Calculated properties

Crystal & Space group & System & Theory & Remark & Result & observed \\
\hline
osmium vanadium oxide OsVO₄ & I4₁md & - & r2SCAN+U & - & average volume per atom 10.3 Å³ per atom & - \\
TiMnOsAl & F-43m & - & r2SCAN+rVV10 & - & formation enthalpy -0.52 eV/atom & - \\
Al$_2$BiSb & P$\bar{4}$m2, No. 115 & - & r2SCAN+rVV10 & - & average volume per atom 30.5 Å³ per atom & - \\
hexagonal Ni$_3$Fe & P6$_3$/mmc, hexagonal & - & DFT-r2SCAN & - & B$_0$ 212 GPa & - \\
tetragonal Rb$_5$S$_3$F & P4/ncc, tetragonal & - & r2SCAN+rVV10 & - & average volume per atom 29.8 Å³ per atom & - \\
monoclinic ZrCa$_2$O$_4$ & P2$_1$/c, monoclinic & - & DFT-r2SCAN & - & total magnetic moment per atom 0.00 Bohr magnetons per atom & - \\
monoclinic SbAsS$_3$ & P2$_1$/c, monoclinic & - & DFT-r2SCAN & - & B$_0$ 13 GPa & - \\
tetragonal AlGa$_4$Co & I4/mcm, tetragonal & - & DFT-r2SCAN & - & ρ$_{calc}$ 6.58 g/cm^3; E$_{hull}$ (compound itself excluded from the hull) 36 meV/atom; cohesive energy 3.42 eV/atom; Fermi-level density of states 0.38 per eV per atom & - \\
tetragonal Ag$_2$BaO$_2$ & I4$_1$/amd, tetragonal & - & DFT-r2SCAN & - & average volume per atom 18.5 Å³ per atom & - \\
TiO2 & P-3m1 & - & r2SCAN+rVV10 & - & ρ$_{calc}$ 3.84 g/cm^3; cohesive energy 6.74 eV/atom & TiO2 (phase not stated): cohesive energy = 1913 kJ/mol (atomisation enthalpy at 298 K); TiO2 (tetragonal): density = 4.25 g/cm³ (theoretical (fully dense)) \\
monoclinic Pd$_3$Cu$_2$Te$_4$ & Cm, monoclinic & - & r2SCAN+rVV10 & - & average volume per atom 21.1 Å³ per atom & - \\
trigonal Y$_5$N$_4$ & P$\bar{3}$m1, trigonal & - & DFT-r2SCAN & - & formation enthalpy -1.73 eV/atom & - \\
LaGa3O3 & P-1 & - & DFT-r2SCAN & - & formation enthalpy -2.05 eV/atom & - \\
tetragonal AlMgGeN$_3$ & I$\bar{4}$2d, tetragonal & - & DFT-r2SCAN & - & calculated E$_{gap}$ 3.56 eV & - \\
monoclinic Sc$_2$SbS$_5$ & C2/m, monoclinic & - & r2SCAN+rVV10 & - & calculated E$_{gap}$ 1.57 eV & - \\
monoclinic Sc$_5$C$_2$ & P2$_1$/m, monoclinic & - & DFT-r2SCAN & - & calculated E$_{gap}$ 0.00 eV & - \\
orthorhombic thorium monocarbide(131) slab & Cmcm, orthorhombic & - & DFT-r2SCAN & - & WF 2.69 eV & - \\
titanium mononitride & - & - & DFT-r2SCAN & - & B$_0$ 298 GPa & bulk modulus = 292 GPa \\
CuCdSi3As5 & C2221 & - & r2SCAN+rVV10 & - & formation enthalpy -0.10 eV/atom & - \\
triclinic Li$_{10}$Fe$_6$VP$_8$O$_{32}$ & P1, triclinic & - & r2SCAN+U & - & calculated E$_{gap}$ 2.10 eV & - \\
cubic V$_4$GaS$_8$(210) slab & F$\bar{4}$3m, cubic & - & DFT-PBEsol & - & WF 5.16 eV & - \\
CuMgGeVO6 & P-1 & - & r2SCAN+U & - & calculated E$_{gap}$ 0.72 eV & - \\
orthorhombic Ni$_4$CoAc & Cmmm, orthorhombic & - & DFT-r2SCAN & - & formation enthalpy -0.10 eV/atom & - \\
Li3Mg2Ni2RuO8 & Cmm2 & (201) surface & DFT-r2SCAN & may be polar & E$_{surf}$ 1.33 J/m² & - \\
tetragonal GaFe & P4/mmm, tetragonal & double counting: fixed, kelvin: 600 & r2SCAN+DMFT at 600 K with a fixed double counting & - & DMFT magnetic-ion character of the band-edge states (lesser of the two edge values, 0 if there is no gap or a broad band defines it) 0.00 % & - \\
tetragonal NiSi$_3$ & I$\bar{4}$m2, tetragonal & nonmagnetic calculation & DFT-r2SCAN & - & ρ$_{calc}$ 3.88 g/cm^3; cohesive energy 4.55 eV/atom; Fermi-level density of states 0.323 per eV per atom & - \\
rhombohedral Ba$_{13}$Se$_9$S$_3$ & R3, rhombohedral & - & r2SCANh & - & formation enthalpy -2.33 eV/atom & - \\
monoclinic AlMgSiN$_3$ & Cc, monoclinic & - & DFT-HSE06 & - & formation enthalpy -1.34 eV/atom & - \\
tetragonal VNiF$_4$ & P$\bar{4}$2$_1$m, tetragonal & - & r2SCAN+U & - & formation enthalpy -2.65 eV/atom & - \\
monoclinic GaFe$_2$Cs$_3$O$_6$ & P2$_1$, monoclinic & - & DFT-HSE06 & - & calculated E$_{gap}$ 4.68 eV & - \\
triclinic LiAgSn$_2$F$_{10}$·2H$_2$O & P1, triclinic & - & DFT-r2SCAN & - & B$_0$ 23 GPa & - \\
orthorhombic GaIn$_2$Mg & Amm2, orthorhombic & - & DFT-r2SCAN & - & total magnetic moment per atom 0.00 Bohr magnetons per atom & - \\